{"compound": "VSi2", "space_group": "P6222", "system": "Br_i defect, Br on the Si site with the host atom pushed off it, p(HBr) = p(H2) = 1 bar, assuming no compound formation", "method": "r2SCAN", "remark": "not checked against measurements; the lowest interstitial has a host atom off its site, which may take a high barrier to reach; in the undisturbed crystal it would dissolve less, bind to vacancies much more strongly and perhaps move faster", "log₁₀ ceq (dissolved Br atoms per host atom, T = 100 °C)": -121.1, "log₁₀ ceq (dissolved Br atoms per host atom, T = 400 °C)": -69.4, "log₁₀ ceq (dissolved Br atoms per host atom, T = 800 °C)": -45.4}